compound; case; theory; remark; harmonic ν(O-H) [cm⁻¹]; O–H distance [Å]; net Bader charge of H [e]
H_i in a-In-Ga-O (In:Ga = 1:5); charge +1, as a hydroxyl whose O is bonded to Ga at 1.89 Å, Ga at 2.03 Å, with the next O 2.07 Å from H; r2SCAN; "a learned potential made the glass; this method's wavenumbers just missed their lab check"; 3563; 0.974; 0.59
interstitial H in amorphous In-Ga oxide (In:Ga = 1:1); charge -1, as a hydroxyl whose O is bonded to Ga at 1.87 Å, Ga at 2.22 Å, In at 2.36 Å, with the next O 1.76 Å from H; r2SCAN; "a learned potential made the glass; this method's wavenumbers just missed their lab check"; 3294; 0.987; 0.61
interstitial hydrogen in amorphous indium gallium zinc oxide (In:Ga:Zn = 1:3:6); charge +1, as a hydroxyl whose O is bonded to Ga at 1.86 Å, Zn at 1.93 Å, with the next O 1.44 Å from H; r2SCAN; "a learned potential made the glass; this method's wavenumbers just missed their lab check"; 2582; 1.023; 0.64
a-InGaZnO₄ (cooled at 3 K/ps) with interstitial H; charge -1, as a hydroxyl whose O is bonded to Ga at 1.87 Å, Zn at 2.01 Å, with the next O 2.49 Å from H; r2SCAN; "a learned potential made the glass; this method's wavenumbers just missed their lab check"; 3684; 0.969; 0.58
H_i in a-Ga-Zn-O (Ga:Zn = 1:5); charge -1, as a hydroxyl whose O is bonded to Zn at 1.97 Å, Zn at 2.07 Å, Zn at 2.35 Å, with the next O 1.88 Å from H; r2SCAN; "a learned potential made the glass; this method's wavenumbers just missed their lab check"; 3339; 0.985; 0.61
H_i in a-In-Zn-O (In:Zn = 2:1); charge -1, as a hydroxyl whose O is bonded to In at 2.19 Å, In at 2.50 Å, In at 2.57 Å, with the next O 1.99 Å from H; r2SCAN; "a learned potential made the glass; this method's wavenumbers just missed their lab check"; 3433; 0.981; 0.57
H_i in a-Ga-Zn-O (Ga:Zn = 5:1); charge +1, as a hydroxyl whose O is bonded to Ga at 1.86 Å, Ga at 1.94 Å, with the next O 1.71 Å from H; r2SCAN; "a learned potential made the glass; this method's wavenumbers just missed their lab check"; 3093; 0.997; 0.63
interstitial hydrogen in amorphous indium gallium zinc oxide (In:Ga:Zn = 1:4:1); charge +1, as a hydroxyl whose O is bonded to Ga at 1.93 Å, Ga at 1.98 Å, with the next O 1.6 Å from H; r2SCAN; "a learned potential made the glass; this method's wavenumbers just missed their lab check"; 2992; 1.003; 0.63
H_i in a-In-Zn-O (In:Zn = 1:3); charge +1, as a hydroxyl whose O is bonded to Zn at 2.02 Å, In at 2.23 Å, In at 2.50 Å, with the next O 1.64 Å from H; r2SCAN; "a learned potential made the glass; this method's wavenumbers just missed their lab check"; 3086; 0.993; 0.59
interstitial H in amorphous In2O3; charge +1, as a hydroxyl whose O is bonded to In at 2.17 Å, In at 2.35 Å, with the next O 1.71 Å from H; r2SCAN; "a learned potential made the glass; this method's wavenumbers just missed their lab check"; 3106; 0.995; 0.58
interstitial H in amorphous In-Ga-Zn oxide (In:Ga:Zn = 2:2:1); charge +1, as a hydroxyl whose O is bonded to In at 2.16 Å, In at 2.24 Å, In at 2.30 Å, with the next O 1.54 Å from H; r2SCAN; "a learned potential made the glass; this method's wavenumbers just missed their lab check"; 2699; 1.020; 0.62
H_i in a-Ga-Zn-O (Ga:Zn = 2:1); charge -1, as a hydroxyl whose O is bonded to Zn at 2.03 Å, Ga at 2.04 Å, Zn at 2.15 Å, with the next O 2.28 Å from H; r2SCAN; "a learned potential made the glass; this method's wavenumbers just missed their lab check"; 3685; 0.970; 0.59
interstitial H in amorphous In-Ga-Zn oxide (In:Ga:Zn = 5:1:6); charge +1, as a hydroxyl whose O is bonded to Ga at 2.05 Å, Zn at 2.12 Å, In at 2.22 Å, with the next O 1.99 Å from H; r2SCAN; "a learned potential made the glass; this method's wavenumbers just missed their lab check"; 3385; 0.984; 0.62
interstitial H in amorphous Sn-Zn oxide (Sn:Zn = 1:1); charge -1, as a hydroxyl whose O is bonded to Sn at 2.06 Å, Zn at 2.19 Å, with the next O 2.02 Å from H; r2SCAN; "a learned potential made the glass; this method's wavenumbers just missed their lab check"; 3710; 0.965; 0.58
interstitial H in amorphous In-Ga-Zn oxide (In:Ga:Zn = 3:2:1); charge -1, as a hydroxyl whose O is bonded to Zn at 2.20 Å, In at 2.24 Å, In at 2.26 Å, with the next O 2.75 Å from H; r2SCAN; "a learned potential made the glass; this method's wavenumbers just missed their lab check"; 3717; 0.968; 0.55
H_i in a-In-Zn-O (In:Zn = 1:1); charge -1, as a hydroxyl whose O is bonded to Zn at 2.17 Å, In at 2.28 Å, In at 2.30 Å, with the next O 2.95 Å from H; r2SCAN; "a learned potential made the glass; this method's wavenumbers just missed their lab check"; 3507; 0.972; 0.49